Calculated properties

crystal & space group & theory & result \\
\hline
CdTh(AsO4)2 & I-4m2 & r²SCAN & NN As–O separation 1.68 Å; NN Cd–O separation 2.35 Å; NN Th–O separation 2.35 Å \\
tetragonal Ti$_{5}$PdPt$_{2}$ & P$\bar{4}$m2 & r²SCAN & plasma frequency 3.20 eV; square root of the mean-square Fermi velocity 2.88 ×10⁵ m/s; product of electrical resistivity ρ and carrier mean free path λ 15.7 ×10⁻¹⁶ Ω m²; minimum unscreened plasma frequency 2.46 eV; max. plasma freq. 3.51 eV; ρλ product along the best axis 12.9 ×10⁻¹⁶ Ω m² \\
monoclinic Ba$_{5}$IrAg & C2/c & r²SCAN & crystallographic density D$_{x}$ 4.58 g/cm³ \\
monoclinic Ta$_{4}$Nb$_{5}$Rh$_{2}$ & C2/m & r²SCAN & imaginary part of the interband dielectric function at 0.5 eV 125; imaginary part of the interband dielectric function at 0.75 eV 90; imaginary part of the interband dielectric function at 1 eV 65; imaginary part of the interband dielectric function at 1.25 eV 51; imaginary part of the interband dielectric function at 1.5 eV 40; imaginary part of the interband dielectric function at 2 eV 29 \\
orthorhombic Sc$_{2}$ZrNiCu$_{2}$Ga$_{3}$ & Amm2 & r²SCAN & real part ε$_{1}$ of the complex permittivity for 633 nm light 4.5; ε$_{2}$ at 633 nm 23 \\
orthorhombic PbSn$_{3}$Po$_{4}$ & Cmmm & HSE & computed fundamental gap including spin–orbit effects 0.00 eV \\
PdAgZnGa & F-43m & r²SCAN & 4s orbital population per Ga atom (occupied states) 1.3; centre of gravity of the occupied Ga 4s states with respect to the Fermi energy -7.24 eV; 4p orbital population per Ga atom (occupied states) 2.8; centre of gravity of the occupied Ga 4p states with respect to the Fermi energy -3.70 eV \\
rhombohedral FrIBr$_{2}$ & R$\bar{3}$m & r2SCAN+rVV10 & in-plane (ab) hole effective mass 2.3 m₀; hole mass parallel to the c-axis 0.95 m₀ \\
orthorhombic YbPdSb & Pnma & r²SCAN & NN Pd–Sb separation 2.68 Å; NN Yb–Pd separation 3.15 Å \\
orthorhombic Mn$_{3}$GeO$_{4}$ & Pmn2$_{1}$ & r2SCAN+U & mean Mn Bader volume 12.2 Å³; mean Ge Bader volume 17.2 Å³; mean O Bader volume 14.2 Å³ \\
SrNiIrZn & R3m & r²SCAN & R at λ = 450 nm 42 %; R at λ = 550 nm 45 %; R at λ = 633 nm 49 %; R at λ = 650 nm 49 % \\
Y2CuB2 & Cmmm, no. 65 & r²SCAN & wavelength of the dip in reflectivity 580 nm; reflectivity at the dip 33 % \\
orthorhombic YRuIn$_{2}$ & Cmcm & r²SCAN & unscreened free-electron (Drude) plasma energy 3.90 eV; smallest principal Drude plasma energy ħω_p 3.39 eV; lowest bulk plasmon energy 13.28 eV; opaque-surface solar absorptance α$_{sol}$ 45 %; visible light transmission (VLT) through a 10 nm film 21 %; hyperbolic bandwidth 0.00 eV \\
orthorhombic La$_{11}$Zn$_{4}$Al$_{9}$ & Cmmm & r²SCAN & 3p orbital population per Al atom (occupied states) 2.1; centre of gravity of the occupied Al 3p states with respect to the Fermi energy -1.66 eV \\
tetragonal Pd$_{5}$Cu$_{2}$In & I4/mmm & r²SCAN & CIELAB lightness L* 83; CIE a* 0.00; CIELAB b* 4; C* 4 \\
monoclinic ordered Ba$_{2.5}$Sr$_{0.5}$Ag$_{2}$ & C2/m & r²SCAN & bulk resistivity times mean free path along the axis where the product is largest 78.0 ×10⁻¹⁶ Ω m² \\